Calculated properties

Q: What does HSE06 give for Ga on Si's site next to Ga on Si's site in 4H-SiC in P63mc (4H polytype, charge -1, spin 1/2, on the hexagonal site of Si and the hexagonal site of Si, about Cs symmetry, nucleus: Ga with 4 C at 1.98 to 2.03 Å, part of the defect, 2.01 Å from the atom with the most spin, mean of 2 alike)?
A: The quadrupole coupling eQVzz/h of ⁶⁹Ga is 27.5 MHz, the field-gradient asymmetry η is 0.29, the net spin on the atom (in its Voronoi cell) is 0.029 electrons, the net s spin on the atom (in its PAW sphere) is -0.005 electrons, the net p spin on the atom (in its PAW sphere) is 0.030 electrons and the net d spin on the atom (in its PAW sphere) is 0.016 electrons.